First-principles data

orthorhombic germanium diphosphide (Pnma)
functional: r2SCAN
enthalpy of formation: 0.0 eV per atom

trigonal K2 Mg1 Pb6 (P$\bar{3}$m1)
functional: r2SCAN
enthalpy of formation: -0.2 eV per atom

rhombohedral Al1 In3 O6 (R3)
functional: r2SCAN
enthalpy of formation: -2.2 eV per atom

rhombohedral strontium titanate (R$\bar{3}$c)
functional: HSE06
enthalpy of formation: -3.3 eV per atom
lab value: SrTiO3 (Pm-3m): formation enthalpy -400.9 kcal/mol (298 K)